According to PBEsol on r2SCAN geometries, the point defect Y_W in hexagonal CW [P-6m2] (remark: not checked against measurements; may not be converged with the cell's size) has a heat of solution of yttrium (references: bulk Y and bulk W) of 3.98 eV.
According to PBEsol on r2SCAN geometries, the point defect Ag_Si in cubic Mo3Si [Pm-3n] (remark: not checked against measurements) has a heat of solution of silver (references: bulk Ag and bulk Si) of 2.72 eV.
According to RPBE on r2SCAN geometries, the point defect Ag_Ti in cubic RuTi [Pm-3m] (remark: not checked against measurements; may not be converged with the cell's size) has a heat of solution of silver (references: bulk Ag and bulk Ti) of 2.53 eV.
At the RPBE on r2SCAN geometries level, the point defect Sn_i in tetragonal N3Nb4 [I4/mmm] (remark: not checked against measurements) shows a heat of solution of Sn from bulk tin of 7.29 eV.
According to r2SCAN+rVV10 on r2SCAN geometries, an excess Sr atom dissolved in P-doped SiO2 glass with P:Si of 1:8 (q = +2, midgap Fermi level, mean over the most stable site in each supercell) (remark: not checked against measurements; the glass is a bond-switching model) has an insertion energy relative to bulk Sr of -3.34 eV and an E_sol vs. isolated Sr atom of -5.32 eV.
At the optB86b-vdW on r2SCAN geometries level, the point defect Pd_N in tetragonal N2TaTi [I41/amd] (ordered alloy) (remark: not checked against measurements) shows a Pd impurity formation energy, referenced to bulk Pd and N2 of 5.99 eV.
At the optB86b-vdW on r2SCAN geometries level, Sc on Si's site in TiSi [Pnma] (remark: not checked against measurements) shows a heat of solution of scandium (references: bulk Sc and bulk Si) of 3.31 eV.
According to r²SCAN, the point defect Sb_Al in cubic AlNi [Pm-3m] (chemical-potential range limited by precipitation of the pure elements or by vacancies forming spontaneously, without other compounds as competing phases) (remark: not checked against measurements) has a dissolution energy of Sb from bulk Sb (Ni-rich) of 0.84 eV and a dissolution energy of Sb from bulk Sb (Al-rich) of 1.90 eV.
At the r²SCAN level, Sb on Rh's site in RhSi [Pnma] (remark: not checked against measurements) shows a heat of solution of antimony (references: bulk Sb and bulk Rh) of 4.25 eV.
At the r2SCAN+rVV10 level, one Ar atom in amorphous-phase Ta3N5 (lowest-energy site in one cell, centered 0.55 Å from the nearest atom of the pristine glass, shortest contact Ar–N 2.60 Å) (remark: not checked against measurements; a learned potential made the glass; bonds of the glass change; counted from a lower form of the glass) shows a solution energy E_sol (gas-phase reference, negative = bound) of 1.53 eV and an E_sol(with ZPE) − E_sol(without ZPE) of 0.04 eV.
At the RPBE on r2SCAN geometries level, Ir on Ni's site in Ni2Si [Pnma] (the lowest of the inequivalent sites) (remark: not checked against measurements) shows a heat of solution of iridium (references: bulk Ir and bulk Ni) of 0.00 eV.
According to HSE06 on r2SCAN geometries, a single W impurity in carbon-doped silicon oxide (SiCOH) with 25% CH2 bridging (q = +2, midgap Fermi level, mean over the most stable site in each supercell) (remark: not checked against measurements; the glass is a bond-switching model) has an E_sol vs. isolated W atom of -0.30 eV.
According to PBEsol on r2SCAN geometries, the point defect In_Mo in orthorhombic CMo2 [Pbcn] (chemical-potential range limited by precipitation of the pure elements or by vacancies forming spontaneously, without other compounds as competing phases) (remark: not checked against measurements) has a dissolution energy of In from bulk In (Mo-rich) of 2.80 eV and a dissolution energy of In from bulk In (C-rich) of 2.50 eV.
According to PBE0-D3(BJ) on r2SCAN+rVV10 geometries, one N2 molecule in amorphous MgSiO3 (at one cell's lowest site, centred 2.58 Å from the nearest atom of the undisturbed glass, closest contact N to Mg 2.44 Å) (remark: not checked against measurements; a learned potential made the glass) has a solution energy E_sol (gas-phase reference, negative = bound) of -0.23 eV.
According to rev-vdW-DF2 on r2SCAN+rVV10 geometries, one CO2 molecule in amorphous-phase GeS2 (lowest-energy site in one cell, centered 3.4 Å from the nearest atom of the pristine glass, shortest contact O–S 3.19 Å) (remark: not checked against measurements; a learned potential made the glass) has a solution energy E_sol (gas-phase reference, negative = bound) of -0.37 eV.
According to PBEsol on r2SCAN geometries, the point defect Ir_Os in cubic AlOs [Pm-3m] (chemical-potential range limited by precipitation of the pure elements or by vacancies forming spontaneously, without other compounds as competing phases) (remark: not checked against measurements) has a dissolution energy of Ir from bulk Ir (Os-rich) of -1.26 eV and a dissolution energy of Ir from bulk Ir (Al-rich) of -1.97 eV.
At the r²SCAN level, an extra Ta atom in amorphous Si3N4 (charge +4, Fermi level at mid-gap, mean over cells' lowest sites) (remark: not checked against measurements; a learned potential made the glass; the guest binds to a flaw of the glass in some cells) shows an insertion energy relative to bulk Ta of 5.15 eV and an E_sol vs. isolated Ta atom of -2.77 eV.
At the HSE06 on r2SCAN geometries level, an extra La atom in amorphous SnO2 (charge +3, Fermi level at mid-gap, mean over cells' lowest sites) (remark: not checked against measurements; a learned potential made the glass) shows an E_sol vs. isolated La atom of -14.61 eV.
According to rev-vdW-DF2 on r2SCAN+rVV10 geometries, one N2 molecule in amorphous-phase CaMgSi2O6 (lowest-energy site in one cell, centered 2.45 Å from the nearest atom of the pristine glass, shortest contact N–O 2.63 Å) (remark: not checked against measurements; a learned potential made the glass) has a solution energy E_sol (gas-phase reference, negative = bound) of 0.25 eV.
At the RPBE on r2SCAN geometries level, the point defect Mg_i in trigonal NV2 [P-31m] (remark: not checked against measurements; it pushes an atom of V off its site) shows a heat of solution of Mg from bulk magnesium of 6.58 eV.
According to HSE06 on r2SCAN geometries, Mo_i in amorphous Hf2Si2O5N2 (in the 0 charge state, mean over the most stable site of each cell) (remark: not checked against measurements; a learned potential made the glass) has an E_sol vs. isolated Mo atom of -2.13 eV.
According to r²SCAN, the point defect Sn_Ta in hexagonal NTa [P-6m2] (chemical-potential range limited by precipitation of the pure elements or by vacancies forming spontaneously, without other compounds as competing phases) (remark: not checked against measurements) has a dissolution energy of Sn from bulk Sn (Ta-rich) of 5.38 eV and a dissolution energy of Sn from bulk Sn (N-rich) of 2.73 eV.
At the optB86b-vdW on r2SCAN geometries level, Zr on Hf's site in HfB2 [P6/mmm] (rich limits set by the pure elements or spontaneous vacancies, ignoring other compounds) (remark: not checked against measurements; may not be converged with the cell's size) shows a dissolution energy of Zr from bulk Zr (Hf-rich) of -0.03 eV and a dissolution energy of Zr from bulk Zr (B-rich) of -3.15 eV.
At the optB86b-vdW on r2SCAN geometries level, the point defect Mg_Mo in tetragonal MoSi2 [I4/mmm] (remark: not checked against measurements; may not be converged with the cell's size) shows a heat of solution of magnesium (references: bulk Mg and bulk Mo) of 3.21 eV.
According to PBE0-D3(BJ) on r2SCAN+rVV10 geometries, one NH3 molecule in amorphous-phase TiSi2O6 (lowest-energy site in one cell, centered 2.26 Å from the nearest atom of the pristine glass, shortest contact H–O 1.79 Å) (remark: not checked against measurements; a learned potential made the glass; bonds of the glass change) has a solution energy E_sol (gas-phase reference, negative = bound) of -1.71 eV.
At the PBEsol on r2SCAN geometries level, the point defect Sb_i in cubic RuSi [Pm-3m] (remark: not checked against measurements; it pushes an atom of Si off its site) shows a heat of solution of Sb from bulk antimony of 8.91 eV.
At the optB86b-vdW on r2SCAN geometries level, the point defect La_Si in hexagonal Si3Ti5 [P63/mcm] (remark: not checked against measurements) shows a heat of solution of lanthanum (references: bulk La and bulk Si) of 5.19 eV.
At the RPBE on r2SCAN geometries level, an extra P atom in amorphous W50Si20N30 (relaxed from the largest voids, mean over sites) (remark: not checked against measurements; a learned potential made the glass) shows an insertion energy relative to bulk P of 0.20 eV.
At the r²SCAN level, Ni on Si's site in Pd2Si [P-62m] (the lowest of the inequivalent sites) (remark: not checked against measurements) shows a heat of solution of nickel (references: bulk Ni and bulk Si) of 2.01 eV.
At the PBE0-D3(BJ) on r2SCAN+rVV10 geometries level, one H2 molecule in amorphous-phase In2O3 (lowest-energy site in one cell, centered 2.06 Å from the nearest atom of the pristine glass, shortest contact H–O 1.80 Å) (remark: not checked against measurements; a learned potential made the glass; for the intact gas, which may also react with the glass) shows a solution energy E_sol (gas-phase reference, negative = bound) of -0.04 eV.
According to optB86b-vdW on r2SCAN geometries, the point defect Ir_Ta in trigonal NTa2 [P-31m] (chemical-potential range limited by precipitation of the pure elements or by vacancies forming spontaneously, without other compounds as competing phases) (remark: not checked against measurements) has a dissolution energy of Ir from bulk Ir (Ta-rich) of 2.62 eV and a dissolution energy of Ir from bulk Ir (N-rich) of 1.08 eV.
At the PBEsol on r2SCAN geometries level, the point defect Sc_Al in tetragonal Al3Ti [I4/mmm] (lowest-energy inequivalent site) (remark: not checked against measurements) shows a heat of solution of scandium (references: bulk Sc and bulk Al) of 0.49 eV.